Computed values

| compound | symmetry | functional | cell volume per atom [Å3/atom] |
|---|---|---|---|
| Mg2Cd2Se3Te | Pm | DFT-r2SCAN | 29.1 |
| HfTaSi2O7 | C2 | DFT-HSE06 | 11.8 |